First-principles data

Within r2SCAN+rVV10, the reaction PH2* + H* → PH* + H2(g) (elimination from an adsorbed fragment; the group's H leaves with the other site's H, and its P atom bonds to that site) at two bonded surface atoms (Ga-PH2 and As-H) on otherwise bare GaAs(110) (surface cell area 1.35 nm²) is found to have a length of the new P-As bond in the product of 2.38 Å.